Computed values

SrAg2S2 (space group P-3m1, No. 164); r2SCAN; density: 5.471 g/cm³; mean distance to the nearest neighbour: 2.726 Å; lattice constant a: 4.283 Å; lattice constant c: 7.020 Å; mean distance from the S site to its 4 nearest neighbours: 2.664 Å
Ta2W2Re (space group I4mm, No. 107); r2SCAN; density: 18.56 g/cm³; mean distance to the nearest neighbour: 2.746 Å; lattice constant a: 3.193 Å; lattice constant c: 16.07 Å; mean distance from the Re site to its 8 nearest neighbours: 2.752 Å
MgLi2SnTe4 (space group I-4, No. 82); PBEsol; density: 4.303 g/cm³; mean distance to the nearest neighbour: 2.730 Å; lattice constant a: 6.439 Å; lattice constant c: 12.42 Å; mean distance from the Li site to its 4 nearest neighbours: 2.740 Å
LiBaP (space group P4/nmm, No. 129); HSE06; density: 3.973 g/cm³; mean distance to the nearest neighbour: 2.856 Å; lattice constant a: 4.537 Å; lattice constant c: 7.118 Å; mean distance from the P site to its 4 nearest neighbours: 2.687 Å
defect stannite ZnIn2Se4 (space group I-42m, No. 121); PBEsol; density: 5.468 g/cm³; mean distance to the nearest neighbour: 2.500 Å; lattice constant a: 5.738 Å; lattice constant c: 11.27 Å; mean distance from the In site to its 4 nearest neighbours: 2.600 Å; vs experiment: a = 5.71, c = 11.449 Å (defect zincblende, MgIn2Te4 type); ZnIn2Se4 (defect chalcopyrite, I-4): density 5.44 g/cm³
BaPdSn (space group P63/mmc); PBEsol; density: 6.817 g/cm³; mean distance to the nearest neighbour: 2.955 Å; lattice constant a: 4.562 Å; lattice constant c: 9.798 Å; mean distance from the Pd site to its 3 nearest neighbours: 2.634 Å
LiCoNiGe (space group F-43m); r2SCAN; density: 7.572 g/cm³; mean distance to the nearest neighbour: 2.413 Å; mean distance from Co to its 8 nearest neighbours: 2.413 Å; mean distance from Ni to its 8 nearest neighbours: 2.413 Å
CaMgNb2B8 (space group Immm); r2SCAN; density: 4.658 g/cm³; mean distance to the nearest neighbour: 2.016 Å; lattice constant a: 3.084 Å; lattice constant b: 5.326 Å; lattice constant c: 14.61 Å; mean distance from the Mg site to its 18 nearest neighbours: 2.788 Å